First-principles data

[r²SCAN+rVV10] Ca/Hf co-doped BaTiO₃ perovskite (6 Ca replacing Ba and 6 Hf replacing Ti per 8 f.u.), single quasirandom configuration, fully relaxed at zero pressure (remark: not checked against measurements; the perovskite cell's tilts and polarity may come from its cation order): ΔE vs. 0.25 BaTiO₃ (perovskite) + 0.75 CaHfO₃ (perovskite) = 143.9 meV per formula unit